First-principles data

| formula | symmetry | case | functional | remark | result | experiment |
|---|---|---|---|---|---|---|
| NbWSe4 | Cm | - | PBE+D3(BJ) | - | average interlayer spacing 6.217 Å | - |
| (110) zinc-blende silicon carbide surface | - | 7.7 Å thick hydrogen-passivated film | PBE | - | EA 3.09 eV | - |
| tantalum disulfide (TaS2) | - | Bi_Ta defect in a sheet, +4% in-plane biaxial strain, 1 in 12 substituted | PBE | - | work function Φ 5.95 eV | - |
| SnGe | R-3m | (0001) surface, 14.4 Å film, hydrogen-capped | PBE | doubtful | DOS within ~0.2 eV of EF 0.031 states/eV per atom | - |
| half-Heusler TiPtSn | - | neutral Ti_Pt defect, 24 atoms/cell | PBEsol | - | total spin moment ms of the cell 4 μ_B; maximum local spin moment 1.148 μ_B | - |
| SbVTe4 | Pmn21 | (100) surface, 3.6 Å film | PBE | - | EA 4.32 eV | - |
| Rb3Bi | P6_3/mmc | neutral v_Rb defect (11-fold site), supercell of 24 atoms, under rubidium-rich conditions | PBE+D3(BJ) | doubtful: it includes the strain energy of another functional's geometry | ΔEf 1.12 eV | - |
| Ta3Nb3AsP5 | Cm | - | r2SCANh | doubtful: it includes the strain energy of another functional's geometry | alloy formation enthalpy from the Cm parent compounds TaNbP2 and TaNbAs2 6.989 meV per atom | - |
| (110) FeGa surface | Pm-3m | film thickness 10.2 Å | PET-OMat-S (machine-learned potential) | - | specific surface energy 1.00 J m-2 | - |
| (11-20) Hf2CN surface | R-3m | film thickness 6.4 Å | PBE | - | calculated band gap Eg 0.00 eV | - |
| palladium (Pd) | Fm-3m | (111) face, film thickness 11.2 Å | PBE | - | DOS within ~0.2 eV of EF 2.188 states/eV per atom | - |
| GeCrTe3 | - | neutral v_Cr defect in a sheet, 30 atoms/cell | r2SCAN | - | vertical distance between the top and bottom atoms 3.755 Å; mean radial displacement of the defect's first coordination shell (positive outward) 0.195 Å; largest displacement of a host atom 0.200 Å | - |
| rhodium (Rh) | - | (111) slab, ≈11 Å thick, Rh → Co substitution at the outermost Rh sites | PBE | - | work function Φ 4.74 eV | - |
| Cd2HgF6 | P-3m1 | In_Cd defect, on 1 of 8 sublattice sites | PET-OMat-S (machine-learned potential) | - | energy of substitution -0.94 eV | - |
| strontium stannate (SrSnO3) | R-3 | Al_Sn defect, on 1 of 6 sublattice sites | r2SCAN | - | calculated largest Eg near the Fermi energy 3.341 eV; calculated ε(lowest unoccupied) − ε(highest occupied) 0.000 eV | undoped SrSnO3 (perovskite, Pnma): optical gap = 4.06 eV |
| cobalt monoboride (CoB) | - | (010) slab, ≈11 Å thick, B → Al substitution at the outermost B sites | PBEsol | - | DOS within ~0.2 eV of EF 0.661 states/eV per atom; spin polarization P close to the Fermi level -14.06 %; maximum local spin moment 0.476 μ_B | - |